Simulation summary

compound	symmetry	case	theory	net magnetic moment [μB per atom]
CuV2O6 (copper metavanadate)	P-1	-	LC-ωPBE	0.1
Sc2FeCo3	R-3m	ε_biax = +1.6% in the (0001) plane	LDA	0.4
Zr2FeIr2CoAl2	P-4m2	+1% [001] uniaxial strain	r2SCAN	0.1
Mg2Sc3MnS8	R-3m	at 1 GPa	r2SCAN	0.3
TaCrAl6	P4/mmm	-	HSE06	0.3
Sr2Fe3O5	Cmmm	same cell size and shape as Sr2Cu3O5	LDA	0.9
CeCu2Pb2	I4/mmm	-	PBEsol	0.2
Fe3Co4Si2	P-3m1	-	HSE06	1.7
Hf2LuCo9	R-3m	-	PBEsol	0.8
rhodochrosite (manganese carbonate)	R-3c	+2% [0001] uniaxial strain	LDA+U	0.0
Sn2VS3Te3	P3m1	-	SCAN	0.1
Cr4PdAlS8	F-43m	parallel spins	MVS	0.8